Calculated properties

crystal, theory, potential for clearing [eV], average surface stress τ_avg [N/m], distance in chemical potential to a phase boundary [eV], E_seg [eV]
B in Si(001) at +3% strain under As at Δμ = −0.34 eV, r²SCAN, -0.896, 2.00, 0.49, -0.186